compound	space group	case	theory	remark	result
Ca3Hg2As4	C2/m	-	GGA-PBEsol	-	cell volume per atom 23.1 Å^3/atom
Mg2YPd3	P4/mmm	neutral Y vacancy, 24-atom cell	r²SCAN	-	average outward movement of the atoms coordinating the defect site -0.008 angstrom; maximum host-atom displacement Δr_max 0.138 angstrom
Y6FeSn2	P-62m	-	GGA-PBEsol	without LO-TO splitting	highest Γ-point phonon frequency 189 cm^-1
In2Ga5P2As5	Imm2	neutral As vacancy (site 3 of 5), 28 atoms per supercell, pure elements as reference	MACE-MPA-0 (machine-learned potential)	-	formation energy E_f 2.33 eV
Ba3SrSi6	Amm2	-	r²SCAN	-	average distance between Ba and its 7 nearest neighbours 3.441 angstrom
PtPd2Ag3	P-3m1	neutral Ag antisite on the Pt site, supercell size: 36 atoms	r²SCAN	-	electronic density of states near the Fermi level (within about 0.4 eV) 0.552 states/eV per atom
SrCo2Ga3	Cmcm	neutral Sr vacancy, 24-atom cell, from the pure elements	GGA-PBEsol	-	formation energy E_f 2.09 eV
Cs2PtHgBr6(100) slab	I4/mmm	15.6 Å thick	GGA-PBEsol	-	surface energy γ 0.16 J/m2
H8Mn4P4SO19	P1	-	GGA-PBEsol	not the ground state	largest local magnetic moment (spin contribution) 3.347 μ_B
CdSnZnO3(010) slab	P2_1/m	8.8 Å thick	GGA-PBEsol	-	surface energy γ 0.58 J/m2
Cu2CdSiSe4	Pmn2_1	substitutional C impurity at the Se site (site 2 of 3), 1 out of 16	r²SCAN	doubtful	total spin moment per cell 0.023 μ_B
Cu2HfSe3	P2_1/m	neutral Cu antisite on the Hf site, supercell size: 24 atoms	v2-sregTM	doubtful: the moment doesn't fit the electron count, so bands are partly filled on this k-mesh	calculated max. energy gap near EF 0.416 eV; calculated energy of the lowest unoccupied state relative to the highest occupied state 0.000 eV
TiSnS3Se	-	neutral S vacancy (site 2 of 3) in a sheet, supercell size: 36 atoms	GGA-PBEsol	doubtful	workfunction 5.64 eV
MnSnF6	P-1	-	PBEsol+DMFT	-	largest local d moment surviving at long times in the paramagnet 4.917 μ_B; maximum short-time (τ = 0) d-shell moment 4.926 μ_B
TaMoFe4	F-43m	-	mBEEF	-	electronic density of states near the Fermi level (within about 0.4 eV) 0.942 states/eV per atom; spin polarization near the Fermi level 3.17 %; largest local magnetic moment (spin contribution) 2.418 μ_B
Cu6NbWTe8	P-4m2	neutral Cu antisite on the Te site (next to 3 Cu and 1 W), 32 atoms per supercell, pure elements as reference	SG4	doubtful: it includes the strain energy of another functional's geometry	formation energy E_f 2.93 eV